## entrance-channel complex of the gas-phase NiCl2 + SiH2Cl2 → Ni(SiH2Cl)Cl3 oxidative addition, 2S+1 = 3
ωB97X-D3(BJ) results
Si-Cl distance (bond that the reaction breaks): 2.10 Å
Si-Cl Mayer bond order (bond that the reaction breaks): 0.94
Ni-Si distance (bond that the reaction forms): 3.52 Å
Ni-Si Mayer bond order (bond that the reaction forms): 0.00
Ni-Cl distance (bond that the reaction forms): 2.39 Å
Ni-Cl Mayer bond order (bond that the reaction forms): 0.41

## gas-phase ligand-exchange TS for RhHCl2 + SiH4 → RhH2Cl + SiH3Cl, on the singlet potential energy surface
ωB97X-D3(BJ) results
Si-Cl distance (forming bond): 2.45 Å
Si-Cl Mayer bond order (forming bond): 0.49

## gas-phase reaction SiH2ClOH + H2O → SiH2(OH)2 + HCl
ωB97X-D3(BJ) results
Si-Cl distance (reacting bond in the first reactant): 2.05 Å
Si-Cl Mayer bond order (reacting bond in the first reactant): 1.14
Hirshfeld charge on the Si in the first reactant: 0.41 e
H-O distance (reacting bond in the second reactant): 0.96 Å
H-O Mayer bond order (reacting bond in the second reactant): 1.00

## pre-reactive complex for gas-phase ligand exchange between NiCl2 and SiH2Cl2 to form NiHCl and SiHCl3, 2S+1 = 3
ωB97X-D3(BJ) results
Si-Cl distance (bond that the reaction forms): 3.16 Å
Si-Cl Mayer bond order (bond that the reaction forms): 0.11

## pre-reactive complex for gas-phase ligand exchange between RuCl4 and SiH(CH3)3 to form RuHCl3 and SiCl(CH3)3, spin singlet
ωB97X-D3(BJ) results
Si-Cl distance (bond that the reaction forms): 3.41 Å
Si-Cl Mayer bond order (bond that the reaction forms): 0.03